With ωB97M-V/C-PCM//B3LYP-D4, we obtain for the aqueous cleavage of the Si-O bond of SiF-O at a corner of the cube Si8O12, whose other corners bear H (a cluster model of SiO2) by HF with H3O⁺ (3 further explicit waters, etchant at 1 mol/L, its parts already together, associative path) (remark: this method missed its lab check; the change with temperature is unreliable) a lg(k/s⁻¹) per bond from Eyring theory at 80 °C and c(preassociated etchant) = 1 mol/L of -2.0.
Calculations on Cd(OH)(H2O)2–SH + H2O (aqueous Cd–S cleavage, CdS cluster model) (3 further explicit waters, in pure water, hydrolysis) with LC-ωPBE-D3(BJ)/SMD//B3LYP-D4 (remark: this method missed its lab check; the change with temperature is unreliable; the metal has fewer neighbors than in many solids, so may react far more easily than its film; the metal may hold too few waters; ωB97M-V's barriers on metals are below measured ones) yield a log₁₀(k_TST/s⁻¹) per bond (pure H₂O, 80 °C) of 2.3 and a log₁₀(k_TST/s⁻¹) per bond (pure H₂O, 160 °C) of 2.4.
With ωB97M-V/C-PCM//B3LYP-D4, we obtain for B-O bond breaking by aqueous HF etchant in a B(OH)2-OSi(OH)3 cluster model of BSG (borosilicate glass) (2 further explicit waters, etchant at 1 mol/L, associative path) (remark: this method missed its lab check; the change with temperature is unreliable) a decadic logarithm of the Eyring–Polanyi rate per bond in s⁻¹ at 80 °C with etchant at 1 mol dm⁻³ of 2.0.
With ωB97M-V/C-PCM//B3LYP-D4, we obtain for the aqueous cleavage of the Si-P bond of SiH2(OH)-PH2 (a cluster model of phosphorus-doped silicon) by water (helped by H3PO4) (3 further explicit waters, etchant at 1 mol/L, associative path) (remark: this method missed its lab check; the change with temperature is unreliable) a decadic logarithm of the Eyring–Polanyi rate per bond in s⁻¹ at 80 °C with etchant at 1 mol dm⁻³ of -1.0 and a decadic logarithm of the Eyring–Polanyi rate per bond in s⁻¹ at 160 °C with etchant at 1 mol dm⁻³ of -0.2.
Calculations on the aqueous oxidation of the SiH2-Si back bond at an edge site of an H-capped Si10 cluster modelling silicon (100), by peracetic acid with HF (3 further explicit waters, etchant at 1 mol/L, its parts already together, multistep oxidation) with LC-ωPBE-D3(BJ)/SMD//B3LYP-D4 (remark: this method missed its lab check; the change with temperature is unreliable) yield a lg(k/s⁻¹) per bond from Eyring theory at 80 °C and c(preassociated etchant) = 1 mol/L of -9.7.
With PBE0-D3(BJ)/SMD//B3LYP-D4, we obtain for the aqueous cleavage of the Si-Sb bond of Si(OH)3-SbH2 (a cluster model of antimony-doped silicon) by water (3 further explicit waters, in pure water, associative path) (remark: this method missed its lab check; the change with temperature is unreliable) a log₁₀(k_TST/s⁻¹) per bond (pure H₂O, 80 °C) of 2.4 and a log₁₀(k_TST/s⁻¹) per bond (pure H₂O, 160 °C) of 2.9.
With r2SCAN-D4/SMD//B3LYP-D4, we obtain for the aqueous oxidation of the Si-Si bond of SiH2-SiH2 in the ring SiH2(SiH2)5 (a cluster model of amorphous silicon) by peracetic acid (3 further explicit waters, etchant at 1 mol/L, one-step oxidation) (remark: this method missed its lab check; the change with temperature is unreliable) a decadic logarithm of the Eyring–Polanyi rate per bond in s⁻¹ at 80 °C with etchant at 1 mol dm⁻³ of 0.2.
With r2SCAN-D4/SMD//B3LYP-D4, we obtain for HBr-mediated Sn–O bond scission in aqueous Sn(CH3)(OH)2-OSn(OH)2CH3 (a molecular model of a tin-oxo photoresist) (3 further explicit waters, etchant at 1 mol/L, its parts already together, a path on which the metal first binds the new group) (remark: this method missed its lab check; the change with temperature is unreliable; the metal has fewer neighbors than in many solids, so may react far more easily than its film; the metal may hold too few waters; ωB97M-V's barriers on metals are below measured ones; forms with a further bridge, which can be much lower, were left out) a lg(k/s⁻¹) per bond from Eyring theory at 80 °C and c(preassociated etchant) = 1 mol/L of 9.6.
With ωB97M-V/C-PCM//B3LYP-D4, we obtain for the aqueous cleavage of the Ge-H bond of Ge(SiH3)3-H (a cluster model of SiGe) by water (helped by H3PO4) (3 further explicit waters, etchant at 1 mol/L, direct path with no adduct) (remark: this method missed its lab check; the change with temperature is unreliable; ωB97M-V's barriers for Ge and SiGe are far above those from measured etch rates) a decadic logarithm of the Eyring–Polanyi rate per bond in s⁻¹ at 80 °C with etchant at 1 mol dm⁻³ of -11.3 and a decadic logarithm of the Eyring–Polanyi rate per bond in s⁻¹ at 160 °C with etchant at 1 mol dm⁻³ of -8.5.
With LC-ωPBE-D3(BJ)/SMD//B3LYP-D4, we obtain for the reaction of HCl with Zn(OH)(H2O)2–SeH (model compound for ZnSe) that cleaves the Zn–Se linkage in aqueous solution (3 further explicit waters, etchant at 1 mol/L, its parts already together, a path on which the metal first binds the new group) (remark: this method missed its lab check; the change with temperature is unreliable; the metal has fewer neighbors than in many solids, so may react far more easily than its film; the metal may hold too few waters; ωB97M-V's barriers on metals are below measured ones) a lg(k/s⁻¹) per bond from Eyring theory at 80 °C and c(preassociated etchant) = 1 mol/L of 4.3.
With PBE0-D3(BJ)/SMD//B3LYP-D4, we obtain for the F⁻-mediated aqueous cleavage, with NH4⁺, of the Si-Si bond of SiH(OH)-Si on a cage edge, in a ten-atom silicon cluster model capped with H mimicking a (100) face (3 further explicit waters, etchant at 1 mol/L, its parts already together, associative path) (remark: this method missed its lab check; the change with temperature is unreliable; B3LYP-D4 and ωB97M-V disagree, so the saddle may be misplaced) a lg(k/s⁻¹) per bond from Eyring theory at 80 °C and c(preassociated etchant) = 1 mol/L of 3.9.
Calculations on H2O2/F⁻ oxidation of the Si-Si bond in the silicon cluster model SiH2F-SiH3, in water (3 further explicit waters, etchant at 1 mol/L, its parts already together, multistep oxidation) with r2SCAN-D4/SMD//B3LYP-D4 (remark: this method missed its lab check; the change with temperature is unreliable) yield a lg(k/s⁻¹) per bond from Eyring theory at 80 °C and c(preassociated etchant) = 1 mol/L of 6.1.
With PBE0-D3(BJ)/SMD//B3LYP-D4, we obtain for the aqueous cleavage of the B-N bond of B(OH)2-NHBH2 (a cluster model of boron nitride) by water (3 further explicit waters, in pure water, associative path) (remark: this method missed its lab check; a lower path may exist) a log₁₀(k_TST/s⁻¹) per bond (pure H₂O, 25 °C) of -3.7.
Calculations on aqueous Si-N acid hydrolysis of Si(OH)3-NHSiH3 (SiN cluster model) with H3O⁺ (no further explicit waters, etchant at 1 mol/L, associative path) with PBE0-D3(BJ)/SMD//B3LYP-D4 (remark: this method missed its lab check; the change with temperature is unreliable; with so few waters the barrier may be far off; ωB97M-V's Si-N barriers are far below those from measured etch rates) yield a decadic logarithm of the Eyring–Polanyi rate per bond in s⁻¹ at 80 °C with etchant at 1 mol dm⁻³ of 3.9 and a decadic logarithm of the Eyring–Polanyi rate per bond in s⁻¹ at 160 °C with etchant at 1 mol dm⁻³ of 5.5.
With r2SCAN-D4/SMD//B3LYP-D4, we obtain for water-induced Ge–O bond scission in the SiGe-oxide model cluster Ge(OH)3-OSiH3 in aqueous media (6 further explicit waters, in pure water, associative path) (remark: this method missed its lab check; the change with temperature is unreliable) a log₁₀(k_TST/s⁻¹) per bond (pure H₂O, 80 °C) of 6.1 and a log₁₀(k_TST/s⁻¹) per bond (pure H₂O, 160 °C) of 5.4.
Calculations on Ge(GeH3)(SiH3)2-H + H2O (aqueous Ge-H cleavage, SiGe cluster model) (3 further explicit waters, in pure water, direct path with no adduct) with LC-ωPBE-D3(BJ)/SMD//B3LYP-D4 (remark: this method missed its lab check; the change with temperature is unreliable; ωB97M-V's barriers for Ge and SiGe are far above those from measured etch rates) yield a log₁₀(k_TST/s⁻¹) per bond (pure H₂O, 80 °C) of -17.5 and a log₁₀(k_TST/s⁻¹) per bond (pure H₂O, 160 °C) of -13.2.
With PBE0-D3(BJ)/SMD//B3LYP-D4, we obtain for MoO2(OH)–OMoO2OH + H2O (aqueous Mo–O cleavage, MoO3 cluster model) (2 further explicit waters, in pure water, hydrolysis) (remark: this method missed its lab check; the change with temperature is unreliable; the metal has fewer neighbors than in many solids, so may react far more easily than its film; the metal may hold too few waters; ωB97M-V's barriers on metals are below measured ones; forms with a further bridge, which can be much lower, were left out) a log₁₀(k_TST/s⁻¹) per bond (pure H₂O, 80 °C) of 5.4 and a log₁₀(k_TST/s⁻¹) per bond (pure H₂O, 160 °C) of 5.0.
With r2SCAN-D4/SMD//B3LYP-D4, we obtain for the aqueous cleavage of the Sn-O bond of Sn(OH)3-OIn(OH)2(H2O) (a cluster model of an oxide of In, Ga, Zn or Sn, such as IGZO or ITO) by F⁻ (3 further explicit waters, etchant at 1 mol/L, a path on which the metal first binds the new group) (remark: this method missed its lab check; the change with temperature is unreliable; the metal has fewer neighbors than in many solids, so may react far more easily than its film; the metal may hold too few waters; ωB97M-V's barriers on metals are below measured ones; forms with a further bridge, which can be much lower, were left out) a decadic logarithm of the Eyring–Polanyi rate per bond in s⁻¹ at 80 °C with etchant at 1 mol dm⁻³ of 4.5.
Calculations on the aqueous cleavage of the Si-O bond of Si(OH)3-OH by water (helped by HF) (3 further explicit waters, etchant at 1 mol/L, associative path) with r2SCAN-D4/SMD//B3LYP-D4 (remark: this method missed its lab check; the change with temperature is unreliable) yield a decadic logarithm of the Eyring–Polanyi rate per bond in s⁻¹ at 80 °C with etchant at 1 mol dm⁻³ of 0.6.
With r2SCAN-D4/SMD//B3LYP-D4, we obtain for the aqueous wet-etch step in which water breaks the Si-Br bond of the post-halogen-etch silicon model cluster Si(SiH3)3-Br (6 further explicit waters, in pure water, associative path) (remark: this method missed its lab check; the change with temperature is unreliable; rough, as its top isn't a saddle) a log₁₀(k_TST/s⁻¹) per bond (pure H₂O, 80 °C) of 7.5 and a log₁₀(k_TST/s⁻¹) per bond (pure H₂O, 160 °C) of 7.0.
Calculations on the aqueous cleavage of the Si-Si bond of Si(OH)3-SiH2CH3 (a cluster model of carbon-doped silicon) by water (3 further explicit waters, in pure water, associative path) with LC-ωPBE-D3(BJ)/SMD//B3LYP-D4 (remark: this method missed its lab check; the change with temperature is unreliable) yield a log₁₀(k_TST/s⁻¹) per bond (pure H₂O, 80 °C) of -9.3 and a log₁₀(k_TST/s⁻¹) per bond (pure H₂O, 160 °C) of -6.9.
Calculations on the aqueous cleavage of the W-O bond of WO2(OH)-OWO2OH (a cluster model of WO3) by water (no further explicit waters, etchant at 1 mol/L, hydrolysis) with PBE0-D3(BJ)/SMD//B3LYP-D4 (remark: this method missed its lab check; the change with temperature is unreliable; the metal has fewer neighbors than in many solids, so may react far more easily than its film; the metal may hold too few waters; ωB97M-V's barriers on metals are below measured ones; forms with a further bridge, which can be much lower, were left out) yield a log₁₀(k_TST/s⁻¹) per bond (pure H₂O, 80 °C) of 8.2 and a log₁₀(k_TST/s⁻¹) per bond (pure H₂O, 160 °C) of 8.1.
With ωB97M-V/C-PCM//B3LYP-D4, we obtain for the aqueous cleavage of the Si-O bond of Si(OH)2-O in the ring Si(OH)2O(SiH2O) (a cluster model of strained SiO2) by H2PO4⁻ (3 further explicit waters, etchant at 1 mol/L, associative path) (remark: this method missed its lab check; the change with temperature is unreliable) a decadic logarithm of the Eyring–Polanyi rate per bond in s⁻¹ at 80 °C with etchant at 1 mol dm⁻³ of 11.9 and a decadic logarithm of the Eyring–Polanyi rate per bond in s⁻¹ at 160 °C with etchant at 1 mol dm⁻³ of 10.3.
Calculations on the aqueous cleavage of the Si-O bond of SiH(CH3)2-OSiH3 (a cluster model of a silylated oxide or low-k film) by OH⁻ (3 further explicit waters, etchant at 1 mol/L, associative path) with PBE0-D3(BJ)/SMD//B3LYP-D4 (remark: this method missed its lab check; the change with temperature is unreliable) yield a decadic logarithm of the Eyring–Polanyi rate per bond in s⁻¹ at 80 °C with etchant at 1 mol dm⁻³ of 2.4.
Calculations on the aqueous cleavage of the Al-P bond of Al(OH)2(H2O)-PH2 (a cluster model of AlP) by OH⁻ (3 further explicit waters, etchant at 1 mol/L, hydrolysis) with DLPNO-CCSD(T)/CBS//B3LYP-D4 plus ωB97M-V/SMD solvation (remark: this method missed its lab check; the change with temperature is unreliable; the metal has fewer neighbors than in many solids, so may react far more easily than its film; the metal may hold too few waters; ωB97M-V's barriers on metals are below measured ones) yield a decadic logarithm of the Eyring–Polanyi rate per bond in s⁻¹ at 80 °C with etchant at 1 mol dm⁻³ of 7.6.
With ωB97M-V/C-PCM//B3LYP-D4, we obtain for the wet-etch step in which aqueous HF2⁻ breaks the In-N bond of the InN cluster model InF2(H2O)-NHIn(OH)2(H2O) (3 further explicit waters, etchant at 1 mol/L, a path on which the metal first binds the new group) (remark: this method missed its lab check; the change with temperature is unreliable; the metal has fewer neighbors than in many solids, so may react far more easily than its film; the metal may hold too few waters; ωB97M-V's barriers on metals are below measured ones; forms with a further bridge, which can be much lower, were left out) a decadic logarithm of the Eyring–Polanyi rate per bond in s⁻¹ at 80 °C with etchant at 1 mol dm⁻³ of 1.7.
Calculations on breaking of the Sc-O bond of Sc(OH)2(H2O)-OSi(OH)3 by water in aqueous solution (a model cluster for scandium silicate) (3 further explicit waters, in pure water, hydrolysis) with PBE0-D3(BJ)/SMD//B3LYP-D4 (remark: this method missed its lab check; the change with temperature is unreliable; the metal has fewer neighbors than in many solids, so may react far more easily than its film; the metal may hold too few waters; ωB97M-V's barriers on metals are below measured ones; forms with a further bridge, which can be much lower, were left out) yield a log₁₀(k_TST/s⁻¹) per bond (pure H₂O, 80 °C) of 5.7 and a log₁₀(k_TST/s⁻¹) per bond (pure H₂O, 160 °C) of 6.7.
Calculations on the aqueous oxidation of the Si-H bond of Si-H at a corner of a ten-atom cage cut from silicon and capped with H, as on a (111) face (a cluster model of silicon) by ClO⁻ (3 further explicit waters, etchant at 1 mol/L, multistep oxidation) with PBE0-D3(BJ)/SMD//B3LYP-D4 (remark: this method missed its lab check; the change with temperature is unreliable; only the oxidant's O transfer was searched, and its Cl transfer may be much faster) yield a decadic logarithm of the Eyring–Polanyi rate per bond in s⁻¹ at 80 °C with etchant at 1 mol dm⁻³ of 0.0.
With PBE0-D3(BJ)/SMD//B3LYP-D4, we obtain for the aqueous cleavage of the Sn-O bond of Sn(OH)3-OIn(OH)2(H2O) (a cluster model of an oxide of In, Ga, Zn or Sn, such as IGZO or ITO) by water (3 further explicit waters, in pure water, hydrolysis) (remark: this method missed its lab check; the change with temperature is unreliable; the metal has fewer neighbors than in many solids, so may react far more easily than its film; the metal may hold too few waters; ωB97M-V's barriers on metals are below measured ones; forms with a further bridge, which can be much lower, were left out) a log₁₀(k_TST/s⁻¹) per bond (pure H₂O, 160 °C) of 7.5.
With ωB97M-V/C-PCM//B3LYP-D4, we obtain for the aqueous cleavage of the Ti-N bond of TiF3-NH2 (a cluster model of the oxidised surface of a nitride of Ti) by water (3 further explicit waters, in pure water, hydrolysis) (remark: this method missed its lab check; the change with temperature is unreliable; the metal has fewer neighbors than in many solids, so may react far more easily than its film; the metal may hold too few waters; ωB97M-V's barriers on metals are below measured ones) a log₁₀(k_TST/s⁻¹) per bond (pure H₂O, 80 °C) of 5.5 and a log₁₀(k_TST/s⁻¹) per bond (pure H₂O, 160 °C) of 6.8.
With DLPNO-CCSD(T)/CBS//B3LYP-D4 plus ωB97M-V/SMD solvation, we obtain for Si–Si bond rupture on H₂O attack in aqueous medium (silicon represented by the cluster Si(OH)3–SiH2F) (3 further explicit waters, in pure water, associative path) (remark: this method missed its lab check; the change with temperature is unreliable) a log₁₀(k_TST/s⁻¹) per bond (pure H₂O, 80 °C) of -5.6 and a log₁₀(k_TST/s⁻¹) per bond (pure H₂O, 160 °C) of -4.0.
Calculations on the wet-etch step in which aqueous OH⁻ breaks the Ge-O bond of the GeO2 cluster model Ge(OH)3-OGe(OH)3 (4 further explicit waters, etchant at 1 mol/L, associative path) with ωB97M-V/C-PCM//B3LYP-D4 (remark: this method missed its lab check; the change with temperature is unreliable) yield a decadic logarithm of the Eyring–Polanyi rate per bond in s⁻¹ at 80 °C with etchant at 1 mol dm⁻³ of 7.8.